Simulation summary

Crystal  Case  Theory  Remark  Segregation energy from a substitutional site in bulk Cu (negative if bound) (most stable site) [eV]
Ag segregated at the Σ5 (310)[001] symmetric tilt grain boundary in fcc Cu  one solute atom per 0.81 nm²  DFT-PBEsol  the same calculation in r2SCAN missed its lab check  -0.77
Co at the Cu(111)/TiN(111) coincidence interface with Ti-terminated TiN  one solute atom per 0.66 nm², matched at 4:3 surface cells, rotated by 30°, TiN strained by -2.4% and -2.4%  DFT (r2SCAN)  not checked against measurements; an idealized interface, with no sites tried inside the TiN  -0.21